{"compound": "orthorhombic molybdenum arsenide MoAs2", "space_group": "Cmc2_1, No. 36", "system": "(001) plane strained biaxially by +2%", "method": "SCAN", "density of electronic states g(E) within roughly 0.2 eV on either side of the Fermi level [states/eV per atom]": 0.181}
{"compound": "triclinic Cd2Mn2SSe3", "space_group": "P1, No. 1", "system": "uniaxial ε_[001] = +2.4%, ε⊥ = 0", "method": "r2SCAN", "mean nearest-neighbour distance [Å]": 2.544, "shortest S–neighbor distance in the first coordination shell [Å]": 2.476, "maximum distance from S to its first-shell neighbors [Å]": 2.577}
{"compound": "monoclinic Ag2BiSbO4", "space_group": "C2, No. 5", "method": "evGW0@PBEsol", "theoretical energy gap [eV]": 2.07}
{"compound": "WSSe", "space_group": "P-6m2", "system": "+1% biaxial strain in the (0001) plane", "method": "r2SCAN+D3(BJ)", "electron band mass [m₀]": 0.41}